Q: What does r2SCAN+rVV10 give for HF on clean Ni(100) (non-dissociative adsorption, θ = 1.04 nm⁻²)?
A: The d_min(F_ads-Ni_surf) is 2.19 Å and the largest change in F–H bond distance upon adsorption is 0.032 Å.

Q: What does vdW-DF2 give for the SF₄/NiSi(010) adsorption system, bare substrate, Pnma axes with b < a and b < c (non-dissociative adsorption, θ = 0.89 nm⁻²) (remark: the thin slab distorts; the surface is metastable, as it has a lower form; at best metastable, as a reacted form is lower in r2SCAN+rVV10)?
A: The d_min(F_ads-Ni_surf) is 2.05 Å.